Computed values

Compound & Space group & Case & Functional & Remark & Phononic thermal conductivity at 300 K with 1 × 10²¹ defects per cubic centimetre [W/m-K] \\
\hline
carbon & Fd$\bar{3}$m, cubic & $\mathrm{Mg_{C}}$, net charge: +1, unpaired electrons: 3, free-carrier scattering omitted & HSE06 (partly with r²SCAN force constants) + T-matrix and Boltzmann transport & the same calculation in r2SCAN missed its lab check on dopants that give free carriers; leaves out scattering by the defect's spin or reorientation; rough, as it's largely extrapolated to long waves; from a small supercell, whose images affect the defect strongly & 203 \\